Computed values

Crystal  Symmetry  System  Theory  Remark  Result
luzonite-type InGa₃P₄  -  -  DFT (r2SCAN)  -  fixed-lattice dE_CBM/dT at room temperature -0.18 meV/K; fixed-lattice zero-point renormalisation of the conduction band edge -30 meV; CB edge energy shift ΔEc at room temperature excluding lattice expansion -67 meV
BaIn₂Te₄  P4/nbm  -  r2SCAN+rVV10  -  average on-site IFC (Ba) 48 N/m; average on-site IFC (In) 114 N/m; average on-site IFC (Te) 83 N/m
Li4Ca(BO3)2  Pnnm  holes  r2SCAN + SOC  The holes are so heavy that they may hop rather than move in bands, which the calculation assumes  thermoelectric power at 900 K and a carrier density of 1e+18 cm⁻³ 918 uV/K; thermoelectric power at 900 K and a carrier density of 1e+19 cm⁻³ 720 uV/K; thermoelectric power at 900 K and a carrier density of 1e+20 cm⁻³ 522 uV/K; thermoelectric power at 900 K and a carrier density of 1e+21 cm⁻³ 323 uV/K
ZnSiP  C2/m  conduction electrons  HSE06 + SOC  -  maximum S²σ/τ at room temperature for abs(S) ≥ 100 μV/K 4.3 ×10¹⁰ W/(m K² s); maximum S²σ/τ at 600 K for abs(S) ≥ 100 μV/K 48 ×10¹⁰ W/(m K² s)